Simulation summary

Q: What does DFT-r2SCAN give for Zn5CrNi2O8 [P4/mmm, tetragonal]?
A: The density of states within about 0.4 eV of the Fermi level is 0.159 states/eV per atom, the spin polarisation near the Fermi level is -47.02 % and the largest spin moment on one atom is 3.126 μB.

Task: estimate the DFT-HSE06 result for YRu [P63/mmc, hexagonal].
Answer: volume 22.8 Å³ per atom

Q: What does DFT-PBEsol give for Y2MnNi4P3 [P-4m2, tetragonal]?
A: The elastic constant C13 is 124.7 GPa, the elastic constant C33 is 221.5 GPa, the elastic constant C44 is 87.68 GPa, the largest spin moment on one atom is 2.875 μB, the Poisson's ratio (Hill average) is 0.297 and the longitudinal speed of sound in a polycrystal is 6.177 km/s.

Task: estimate the DFT-PBEsol result for CeRu2As2 [I4/mmm, tetragonal] (using the CeRu2P2 cell parameters).
Answer: mean distance to the nearest neighbour 2.503 Å and mean distance from the As site to its 5 nearest neighbours 2.360 Å